{"formula": "Au2ZnGa3", "sg": "Pn-3m", "xc": "r2SCAN+SOC", "remark": "doubtful", "average DOS within approximately ±0.4 eV of the Fermi level [states/eV per atom]": 0.330}
{"formula": "Ag12Sn3Au", "sg": "Fmm2", "xc": "N12", "remark": "doubtful: the average over energy may be far from the value at the Fermi level itself, and can even change the other way", "average DOS within approximately ±0.4 eV of the Fermi level [states/eV per atom]": 0.293}
{"formula": "SrAg2AuGa4", "sg": "I4/mmm", "case": "ε = +3.6% along [001], all other strain components zero", "xc": "DFT (PBEsol)", "average DOS within approximately ±0.4 eV of the Fermi level [states/eV per atom]": 0.391, "longitudinal stress in uniaxial tension (+) or compression (−) [GPa]": 3.173}
{"formula": "Co2Pd8Ga", "sg": "C2/m", "xc": "PBEsol+SOC", "average DOS within approximately ±0.4 eV of the Fermi level [states/eV per atom]": 1.043, "largest local spin magnetic moment μ_spin [Bohr magnetons]": 2.027, "max. abs. orbital moment on a single atom [Bohr magnetons]": 0.101}
{"formula": "brownmillerite Sr2Fe2O5", "sg": "Pbcm", "case": "uniaxially strained by -0.8% along [010]", "xc": "r2SCAN meta-GGA", "average DOS within approximately ±0.4 eV of the Fermi level [states/eV per atom]": 0.175, "spin polarisation in the vicinity of the Fermi level [%]": -62.47, "largest local spin magnetic moment μ_spin [Bohr magnetons]": 3.806, "strain energy per atom [meV per atom]": 0.283, "longitudinal stress in uniaxial tension (+) or compression (−) [GPa]": -0.919, "observed": "unstrained Sr2Fe2O5 (Pnma): ordered moment = 4.5 μB (for Fe, 77 K)"}
{"formula": "V2PdAuS4", "sg": "P-3m1", "xc": "HSE06 hybrid DFT", "average DOS within approximately ±0.4 eV of the Fermi level [states/eV per atom]": 0.236}
{"formula": "MnPd4", "sg": "P-1", "xc": "DFT-LDA", "average DOS within approximately ±0.4 eV of the Fermi level [states/eV per atom]": 1.124, "largest local spin magnetic moment μ_spin [Bohr magnetons]": 3.811}
{"formula": "Cu3AuTe2", "sg": "I4132", "xc": "r2SCAN meta-GGA", "average DOS within approximately ±0.4 eV of the Fermi level [states/eV per atom]": 0.226}
{"formula": "Ga3Al3N4P2", "sg": "P3m1", "case": "ε = -4.5% along [11-20], all other strain components zero", "xc": "HSE06 hybrid DFT", "average DOS within approximately ±0.4 eV of the Fermi level [states/eV per atom]": 0.043}
{"formula": "Cs2LiRuC6N6", "sg": "Fm-3m", "xc": "MS1", "average DOS within approximately ±0.4 eV of the Fermi level [states/eV per atom]": 0.275, "spin polarisation in the vicinity of the Fermi level [%]": -79.14, "largest local spin magnetic moment μ_spin [Bohr magnetons]": 0.697}
{"formula": "Fe5Ge2", "sg": "Ibam", "case": "+2% (001) biaxial strain, out-of-plane dimension fixed", "xc": "r2SCAN meta-GGA", "remark": "doubtful: it relaxed to a cell whose proportions differ from the given one's by over 8%", "average DOS within approximately ±0.4 eV of the Fermi level [states/eV per atom]": 0.586, "spin polarisation in the vicinity of the Fermi level [%]": -41.68, "largest local spin magnetic moment μ_spin [Bohr magnetons]": 2.881, "strain energy per atom [meV per atom]": 10.50, "average in-plane stress (tensile positive) [GPa]": 6.137}
{"formula": "NaLi5Se6", "sg": "R32", "xc": "r2SCAN+D3(BJ)", "average DOS within approximately ±0.4 eV of the Fermi level [states/eV per atom]": 0.319}
{"formula": "BaSrMg2Ag2", "sg": "Fmm2", "xc": "r2SCAN meta-GGA", "average DOS within approximately ±0.4 eV of the Fermi level [states/eV per atom]": 0.618}
{"formula": "TaNb2Ni2Al7", "sg": "Cm", "case": "uniaxially strained by +3% along [010]", "xc": "DFT (PBEsol)", "average DOS within approximately ±0.4 eV of the Fermi level [states/eV per atom]": 0.630, "strain energy per atom [meV per atom]": 9.596, "longitudinal stress in uniaxial tension (+) or compression (−) [GPa]": 6.783}
{"formula": "Cr3SnO8", "sg": "P2", "xc": "DFT-LDA", "average DOS within approximately ±0.4 eV of the Fermi level [states/eV per atom]": 0.444, "spin polarisation in the vicinity of the Fermi level [%]": 96.83, "largest local spin magnetic moment μ_spin [Bohr magnetons]": 2.091}
{"formula": "ordered Ni3Si0.5Ge0.5", "sg": "R-3m", "case": "uniaxially strained by +0.5% along [0001]", "xc": "r2SCAN meta-GGA", "average DOS within approximately ±0.4 eV of the Fermi level [states/eV per atom]": 0.630, "strain energy per atom [meV per atom]": 0.260, "longitudinal stress in uniaxial tension (+) or compression (−) [GPa]": 1.612}